With PET-OMAD-S (machine-learned potential), we obtain for B2NP [P3m1, #156] a volume of 8.7 Å³ per atom.